[r2SCAN meta-GGA] Cu [Fm-3m], under a constant hydrostatic tension of 2 GPa, in tension along [111], other stresses relaxed, stress and strain counted from the hydrostatic state (remark: past the first instability in r2SCAN): interatomic distance for the most elongated Cu–Cu neighbor pair under 12.5% tensile strain = 2.737 angstrom, interatomic distance for the most elongated Cu–Cu neighbor pair under 15% tensile strain = 2.779 angstrom, interatomic distance for the most elongated Cu–Cu neighbor pair under 15.6% tensile strain = 2.790 angstrom, interatomic distance for the most elongated Cu–Cu neighbor pair under 16.2% tensile strain = 2.800 angstrom, interatomic distance for the most elongated Cu–Cu neighbor pair under 17.5% tensile strain = 2.822 angstrom, interatomic distance for the most elongated Cu–Cu neighbor pair under 20% tensile strain = 2.865 angstrom